Simulation summary

bare Mo(110) surface, band of the antisymmetric deformation of CH3 bonded to Mo and Si (the higher in wavenumber of 2 such; 2 modes per cell) at the reacting site before the step Cl* + SiMe3* → SiMe3Cl (earlier: SiMe3Cl dissociates at its bond to Cl), A_cell = 1.1 nm²; r2SCAN+rVV10 (remark: not checked against measurements); IR intensity per cell with the field normal to the surface 0.6 km/mol
α-cristobalite SiO2(101) with 4.9 NH2 per nm², band of the Si-N stretch of NH2 bonded to Hf and Si (one mode per cell) at the reacting site after the step N-H* + Hf(NEtMe)4 → N-Hf(NEtMe)3* + HNEtMe, 1.6 nm² cell; PBEsol (remark: not checked against measurements; one of several forms of this termination; the product may have lower forms; less sure, as it couples to atoms that were held; rough, from few k-points); in-plane infrared intensity Ix + Iy per cell 180 km/mol
clean Ge(100)-p(2×2) with buckled dimers, band of the twist of CH2 bonded to C and N (mixed with the rock of CH3 bonded to C; 4 modes per cell) at the reacting site after the step Hf(NEtMe)4 → Hf(NEtMe)3* + NEtMe*, A_cell = 1.3 nm²; PBEsol (remark: not checked against measurements; another conformer than in r2SCAN+rVV10; the product may have lower forms; rough, from few k-points); in-plane infrared intensity Ix + Iy per cell 88 km/mol
zincblende ZnS(110) surface with one H₂S adsorbed per surface Zn atom and 1/3 of the molecules dissociated to SH + H, band of the scissor of SH2 bonded to Zn (3 modes per cell) at the reacting site before the step S-H* + HfCl4 → S-HfCl3* + HCl, A_cell = 1.2 nm²; rev-vdW-DF2 (remark: not checked against measurements); IR intensity per cell with the field normal to the surface 2.5 km/mol
(101̄0) surface of AlN with one NH₂ group bonded to each outermost aluminum and one hydrogen atom to each outermost nitrogen, band of the symmetric Hf-N stretch of NH2 bonded to Hf (one mode per cell) at the reacting site after the step N-H* + N-Hf(NH2)3* → (N)2Hf(NH2)2* + NH3 (earlier: HfCl4 binds at N-H and loses Cl as HCl, then NH3 replaces the grafted group's Cl with NH2, releasing HCl (three times)), A_cell = 0.9 nm²; r2SCAN+rVV10 (remark: not checked against measurements; the product may have lower forms; less sure, as it couples to atoms that were held); IR intensity per cell with the field normal to the surface 47 km/mol
clean α-Al₂O₃(0001) surface, band of the antisymmetric Al-O stretch of O bonded to three Al and Hf (mixed with the symmetric Hf-O stretch of O bonded to three Al and Hf; Al-O stretch of O bonded to three Al and Hf; one mode per cell) at the reacting site after the step HfCl4 → HfCl3* + Cl*, A_cell = 1.4 nm²; PBEsol (remark: not checked against measurements; other bonds also changed, which the equation doesn't show; the product may have lower forms; rough, from few k-points); in-plane infrared intensity Ix + Iy per cell 100 km/mol
(1̄11) facet of monoclinic HfO₂ hydroxylated to 2.3 terminal and 2.3 bridging OH sites per nm², band of the rock of CH3 bonded to C (mixed with the twist of CH2 bonded to C and Ga; bend of OH bonded to Ga and Hf; 4 modes per cell) at the reacting site after the step O-H* + GaEt3 → O-GaEt2* + C2H6, A_cell = 1.3 nm²; PBEsol (remark: not checked against measurements; the product may have lower forms; rough, from few k-points); in-plane infrared intensity Ix + Iy per cell 200 km/mol
otherwise clean Si0.25Ge0.75(001)-2×1, band of the bend of SiH bonded to two Ge and Si (mixed with the bend of SiH bonded to three Ge; the higher in wavenumber of 2 such; one mode per cell) at the reacting site before the step H* + H* → H2(g) (at neighbouring atoms of two dimers in one row (Si-H and Si-H)), 2.5 nm² cell; rev-vdW-DF2 (remark: not checked against measurements); IR intensity per cell with the field normal to the surface 0.0 km/mol
Si(110) covered with hydrogen except at the reacting site, band of the rock of SiH3 bonded to Si (mixed with the motion of the slab's own bonds; 2 modes per cell) at the reacting site after the step SiH4(g) → SiH3* + H* (at two bonded surface atoms (bare Si and bare Si)), A_cell = 1.3 nm²; rev-vdW-DF2 (remark: not checked against measurements; the product may have lower forms); IR intensity per cell with the field normal to the surface 1.0 km/mol
amorphous InGaZnO4 with 6.9 OH per nm², band of the Si-H stretch of SiH2 bonded to two O (the lower in wavenumber of 2 such; one mode per cell) at the reacting site after the step O-H* + O-SiH2(NHtBu)* → (O)2SiH2* + tBuNH2 (earlier: SiH2(NHtBu)2 binds at O-H and loses NHtBu as tBuNH2), 1.2 nm² cell; PBEsol (remark: not checked against measurements; one small patch, and a learned potential made the glass; the product may have lower forms); IR intensity per cell with the field normal to the surface 11 km/mol
hydroxylated bixbyite Y2O3(111), with 3.1 bridging OH per nm², band of the bend of OH bonded to three Y (the lower in wavenumber of 2 such; one mode per cell) at the reacting site after the step O-H* + MoO2Cl2 → O-MoO2Cl* + HCl, 1.9 nm² cell; PBEsol (remark: not checked against measurements; the product may have lower forms); IR intensity per cell with the field normal to the surface 0.2 km/mol
amorphous Si3N4 with 4.3 NH2 and 4.3 NH per nm², band of the antisymmetric C-H stretch of CH3 bonded to N (the 2nd highest in wavenumber of 3 such; 4 modes per cell) at the reacting site after the step N-H* + Hf(NMe2)4 → N-Hf(NMe2)3* + HNMe2, 1.2 nm² cell; PBEsol (remark: not checked against measurements; one small patch, and a learned potential made the glass; the product may have lower forms; rough, from few k-points); in-plane infrared intensity Ix + Iy per cell 82 km/mol
bare Ru(0001) surface, band of the symmetric C-H stretch of CH3 bonded to three Ru (3 modes per cell) at the reacting site after the step AlMe2* → AlMe* + Me* (earlier: AlMe3 monomer dissociates at its bond to Me), A_cell = 1.0 nm²; rev-vdW-DF2 (remark: not checked against measurements; one Me had left the Al atom beforehand, which the equation doesn't show; the product may have lower forms); IR intensity per cell with the field normal to the surface 1.4 km/mol
(2×2)-O/Ir(111), 0.25 ML in fcc hollow sites, band of the C-H stretch of CH bonded to two C and Ru (the lower in wavenumber of 2 such; one mode per cell) at the reacting site after the step Ru(EtCp)2 → C14H17Ru* + H* (Ru(EtCp)2 dissociates at a C-H bond of an ethyl's CH3), A_cell = 1.0 nm²; rev-vdW-DF2 (remark: not checked against measurements; the product may have lower forms); IR intensity per cell with the field normal to the surface 0.9 km/mol
bare W(110) surface, band of the antisymmetric W-C stretch of C bonded to O and three W (one mode per cell) at the reacting site after the step Ru(dmbd)(CO)3 → Ru(dmbd)(CO)2* + CO* (dmbd = 2,3-dimethylbutadiene), A_cell = 1.1 nm²; PBEsol (remark: not checked against measurements; the product may have lower forms); IR intensity per cell with the field normal to the surface 0.2 km/mol
bare InP(110), band of the symmetric N-C stretch of CH3 bonded to N (one mode per cell) at the reacting site after the step SiMe3(NMe2) → SiMe3* + NMe2*, A_cell = 1.5 nm²; PBEsol (remark: not checked against measurements; the product may have lower forms); IR intensity per cell with the field normal to the surface 13 km/mol
bare Rh(111), band of the bend of CH bonded to two C and Rh (mixed with the bend of CH bonded to two C and Ru; the 6th highest in wavenumber of 6 such; 4 modes per cell) at the reacting site after the step RuCp2 → Ru(C5H5)* + C5H5*, 1.0 nm² cell; rev-vdW-DF2 (remark: not checked against measurements; the product may have lower forms); IR intensity per cell with the field normal to the surface 32 km/mol
bare Al(111) surface, band of the Mo-Cl stretch of Cl bonded to Mo (one mode per cell) at the reacting site after the step MoO2Cl2 → MoOCl2* + O*, A_cell = 1.1 nm²; r2SCAN+rVV10 (remark: not checked against measurements; the product may have lower forms); IR intensity per cell with the field normal to the surface 7.0 km/mol